Calculated properties

Formula & Symmetry & Method & Remark & Result \\
\hline
Pb3CaTe4 (lead calcium telluride) & Cmmm, #65 & HSE12s+SOC & - & theoretical energy band gap 0.2 eV \\
Br2 Cl1 Cs3 & P-3m1, #164 & DFT-LDA & doubtful & hole eff. mass (directional harmonic avg.) 2.017 m_0 \\
Ca2ScAg3 & P4/mmm & PET-OMat-S (machine-learned potential) & - & K_0 46 GPa \\
Hf2ZrTiN4 (hafnium zirconium titanium nitride) & P4mm, #99 & DFT (PBEsol) & - & cell volume per atom 11 Å³ per atom \\